Computed values

formula, system, theory, d_av(Au–N_amine) [Å], mean Au–OH bond distance [Å], H-bond count with outer waters (solute as donor), count of accepted hydrogen bonds from outer-sphere water
aqueous [Au(C2H8N2)(OH)], "linear, singlet, ligand bound by 1 amine N; ligand, in any protonation state: ethylenediamine", B3LYP-D4/C-PCM with 12 explicit outer waters, 2.064, 2.026, 2, 3